{"compound": "rhombohedral RbK4Bi2", "space_group": "R-3m", "method": "r²SCAN+rVV10", "frequency of ²⁰⁹Bi's highest NQR line [MHz]": 169.52}